{"compound": "short-circuited metal-insulator-metal stack (metal: Mo(110), insulator: wurtzite Al0.67Sc0.33N(0001))", "system": "8 cation planes thick, ordered alloy with zigzag chains of the rarer cation, bcc Mo strained to fit the film, abrupt single-domain model, with Ru in place of the metal of the electrode's first plane at its top interface, polarized away from the top interface", "method": "TASK on r²SCAN+rVV10 geometries", "remark": "not checked against measurements; an electrode reconstructed", "E⊥ in the film (normal to the film plane, negative if opposing P) [MV/cm]": -1.6}